Calculated properties

Crystal	Symmetry	Case	Method	r2SCAN superconducting Tc for n-type doping of 0.1 electrons/atom [K]	r2SCAN superconducting transition temperature from anisotropic theory with 0.1 added electrons per atom [K]	e-ph coupling parameter for 0.1 excess electrons per atom using the r²SCAN functional	ω_log (r2SCAN, electron doping of 0.1 e/atom) [meV]
PtSeS	P3m1	carriers: electrons, per-atom: 0.1	r²SCAN	6.9	7.1	0.71	17.1